| compound | case | functional | remark | Ga 2p binding energy minus its mean value in the defect-free film (averaged over 10 Ga sites) [eV] | ΔEB(Ga 2p) relative to the Ga average in the defect-free film (minimum of 10 Ga sites) [eV] | Ga 2p core-level shift (CLS) from the mean Ga 2p BE of the defect-free film, maximum across the 10 sites that are Ga [eV] | In 3d binding energy minus its mean value in the defect-free film (averaged over 14 In sites) [eV] | ΔEB(In 3d) relative to the In average in the defect-free film (minimum of 14 In sites) [eV] | In 3d core-level shift (CLS) from the mean In 3d BE of the defect-free film, maximum across the 14 sites that are In [eV] |
|---|---|---|---|---|---|---|---|---|---|
| a-InGaZnO4 (low density, 5.53 g/cc) | metal atom (of those within 4 Å) whose 1s level changes most at an O vacancy (charge +2) | LAK ΔSCF on r2SCAN geometries | not checked against measurements; a learned potential made the glass; without the cell's charged background, about 0.2 eV higher per unit of positive charge; some sites include a lasting rearrangement of the glass | 0.53 | 0.05 | 0.96 | 0.49 | 0.09 | 0.83 |